DFT results

r2SCAN molecular dynamics gives the recoil ejection of SiCl from the surface of bare p(2×2) buckled-dimer (100) surface of silicon modified by adding 1.7 HCl per square nanometer (COM kick to SiCl along the outward normal, E_recoil = 9.443 eV, 3 Si-Si bonds to slab, group's Si at depth 1.94 Å from topmost atom, A_cell = 1.18 nm², T = 0 K, one run) a vertical displacement of SiCl at 9.75 fs of 0.51 angstrom, a vertical displacement of SiCl at 20.26 fs of 1.01 angstrom, a vertical displacement of SiCl at 33.87 fs of 1.55 angstrom, a vertical displacement of SiCl at 49.2 fs of 2.03 angstrom, a vertical displacement of SiCl at 66.8 fs of 2.50 angstrom and a vertical displacement of SiCl at 91 fs of 3.00 angstrom.